First-principles data

YGaH6 (R-3m), (0001)-plane biaxial strain: -1%
functional: r2SCAN meta-GGA
a: 4.247 Å
unit-cell edge length c: 12.93 Å
D_calc: 4.064 g/cm^3
mean nearest-neighbour distance: 1.793 Å
smallest first-neighbour distance of gallium: 1.709 Å
d_max from Ga to its first coordination shell: 1.709 Å

Sc2AlN3 (Immm)
functional: HSE06 hybrid DFT
calculated electronic band gap: 1.57 eV

Ir3In (Pm-3m)
functional: SG4
bulk modulus K: 285 GPa

La2CuAl3 (Cm)
functional: MACE-MPA-0 (machine-learned potential)
frequency of the lowest Γ-point optical mode (negative values denote imaginary frequencies): 55.85 cm^-1

Cs2O8IBr (I-4m2), (001)-plane biaxial strain: +0.5%
functional: DD-RSH-CAM
calculated electronic band gap: 8.16 eV

HfSiC2 (Pmn2_1)
functional: HSE06 hybrid DFT
remark: doubtful: it includes the strain energy of another functional's geometry
enthalpy of formation: -0.25 eV per atom

CuAuIn4 (P4/mmm)
functional: DFT-LDA
remark: doubtful: it includes the strain energy of another functional's geometry
enthalpy of formation: -0.16 eV per atom

Ta2WCN2 (Cm)
functional: revTPSS
DOS within ~0.2 eV of E_F: 0.069 states/eV per atom

ReIr5 (Cmmm), -1.5% biaxial strain in the (001) plane
functional: DFT-LDA
DOS within ~0.2 eV of E_F: 0.766 states/eV per atom
ΔE vs. the undeformed cell: 13.73 meV atom⁻¹
average in-plane normal stress (+ tensile, − compressive): -10.89 GPa

1T-VS2 (P-3m1), uniaxial [11-20] strain of +2.4%
functional: HSE06+D3(BJ)
maximum spin magnetic moment on a single atom: 1.143 μ_B
ΔE vs. the undeformed cell: 4.721 meV atom⁻¹
uniaxial stress σ (positive in tension): 3.647 GPa

B2 SrCd
functional: DFT-LDA
remark: without LO-TO splitting
highest phonon wavenumber at q = 0 (without LO–TO splitting): 112 cm^-1

Cd2Zn3O5 (R3m)
functional: SevenNet-0 (machine-learned potential)
remark: without LO-TO splitting
highest phonon wavenumber at q = 0 (without LO–TO splitting): 542 cm^-1

Ti2Pt2Ni2InAl (P-4m2)
functional: r2SCAN meta-GGA
D_calc: 10.55 g/cm^3
mean nearest-neighbour distance: 2.622 Å
a: 4.246 Å
unit-cell edge length c: 6.504 Å
average Ni-site bond length (13 nearest neighbors): 2.798 Å

Ag3TaS3Te (R3m)
functional: rev-vdW-DF2
harmonic average of the effective mass of holes over crystal directions: 0.690 m0

BaScSe2 (R-3m)
functional: HSE06 hybrid DFT
average volume per atom: 26.5 Å3/atom

CaTlInBr4 (Cm)
functional: r2SCAN+rVV10+SOC
enthalpy of formation: -1.60 eV per atom